compound; symmetry; theory; result
LaY₂Mg₃Pt₃; Amm2; DFT-r2SCAN; "real part ε_1 of the complex permittivity for 633 nm light -3.0; imaginary part of the dielectric constant at a wavelength of 633 nm 19"
Ba6Se3SBr2; C2/m; r2SCAN+rVV10; average volume per atom 34.9 A^3/atom
Ag2CuCoF6; P21/c; r2SCAN+U; heat of formation -1.73 eV per atom
Na₃Pa₂ZrTe₆; C2/m; r2SCAN+rVV10; "mean atoms-in-molecules (AIM) charge on Na 0.85 e; mean atoms-in-molecules (AIM) charge on Pa 1.73 e; mean atoms-in-molecules (AIM) charge on Zr 1.51 e; mean atoms-in-molecules (AIM) charge on Te -1.25 e"
Ta₂NbGa; P4/mmm; DFT-r2SCAN; "ħω_p 4.14 eV; rms Fermi velocity ⟨v_F²⟩^(1/2) 4.83 ×10⁵ m/s; resistivity–mean free path product (ρλ) 14.7 ×10⁻¹⁶ Ω m²; minimum plasma frequency 3.81 eV; largest intraband plasma frequency 4.74 eV; best-axis ρλ 11.4 ×10⁻¹⁶ Ω m²"
Sr₃Pb(CO₃)₄; R32; DFT-r2SCAN; "first-neighbor distance r(C–O) 1.28 Å; first-neighbor distance r(Sr–O) 2.49 Å; first-neighbor distance r(Pb–O) 2.61 Å"
SrV₂(PO₄)₂·2H₂O; C2/m; DFT-HSE06; max. abs. magnetic moment per V atom (within atomic spheres) 2.24 μB
RhCl₄F₆; P2₁/c; r2SCAN+rVV10; heat of formation -1.05 eV per atom
La₁₂Mn₅C₁₅; P-62m; DFT-r2SCAN; N(E_F) 0.20 per eV per atom
KPtUS3; Cmcm; DFT-r2SCAN; calculated band-gap energy (incl. SOC) 0.00 eV
Cs₂K₃TlBr₆; C2/m; r2SCAN+rVV10; "first-neighbor distance r(K–Br) 3.24 Å; first-neighbor distance r(Tl–Br) 3.40 Å; first-neighbor distance r(Cs–Br) 3.50 Å"
ordered CdSe₀.₂₅S₀.₇₅; R3m; r2SCAN+rVV10; "mean Cd Bader volume 20.9 Å³; mean Se Bader volume 33.3 Å³; mean S Bader volume 29.9 Å³"
TaNb₆Co₆; R-3m; DFT-r2SCAN; heat of formation -0.10 eV per atom
Sr₃PtO₆; R-3; DFT-HSE06; "max. abs. magnetic moment per Pt atom (within atomic spheres) 0.72 μB; max. abs. magnetic moment per O atom (within atomic spheres) 0.16 μB"
Li₃Ce₃MnSe₈; R-3m; DFT-r2SCAN; total magnetic moment per atom 0.40 μB/atom
Y₃Mg₂CrS₈; R-3m; DFT-HSE06; calculated minimum direct band gap 2.47 eV
Ni₃Ga; P6₃/mmc; DFT-r2SCAN; resistivity–mean free path product along the worst axis 26.0 ×10⁻¹⁶ Ω m²
BaAs₂; Pc; r2SCAN+rVV10; "effective hole mass along a direction tilted 4° from the c axis 1.0 m_0; m_h* along b 1.8 m_0; effective hole mass along a direction tilted 4° from the normal to the b–c plane 2.8 m_0"
Tl5PaTe5; C2/m; r2SCAN+rVV10; calculated direct gap E_g,dir with spin-orbit coupling included 0.73 eV
BiThNSe₂; P4/nmm; r2SCAN+rVV10; average volume per atom 24.8 A^3/atom
Pt₃IrS₈; R-3m; r2SCAN+rVV10; "Pt 5d electron count per atom (filled states) 8.2; occupied Pt 5d band center relative to the Fermi level -4.11 eV; Ir 5d electron count per atom (filled states) 7.4; occupied Ir 5d band center relative to the Fermi level -2.83 eV; S 3p electron count per atom (filled states) 4.4; occupied S 3p band center relative to the Fermi level -3.50 eV"
spinel CoFe₂O₄; Fd-3m; r2SCAN+U; "N_V (300 K) 8.9e+19 per cm³; spacing between the uppermost valence band and the next one of like spin 0.00 eV; magnitude of the VBM offset between spin channels 0.84 eV"
ScMgAu2Zn2; P-3m1; DFT-r2SCAN; "shear modulus G 37.1 GPa; E-modulus 98.5 GPa; Poisson's ratio 0.33; crystal density 9.39 g cm⁻³; bulk modulus −V(∂P/∂V) 89.9 GPa; A_U 0.48"
K₄As₂Se₅; P2₁/c; r2SCAN with spin–orbit coupling; "spin-orbit-induced spin splitting in the valence band 0.00 meV; VB spin-splitting coefficient α 0.00 eV Å; spin splitting of the conduction band 0.00 meV; spin-splitting parameter α of the conduction band 0.00 eV Å"